{"compound": "SnGe₂S₃", "space_group": "P3m1, no. 156", "method": "r²SCAN", "remark": "doubtful: it relaxed to a cell whose proportions differ from the given one's by over 8%", "atomic volume [A^3/atom]": 22.7}
{"compound": "Ge5SiN8", "space_group": "Pm", "system": "+1% uniaxial strain along [001]", "method": "GGA-PBE", "atomic volume [A^3/atom]": 12.4}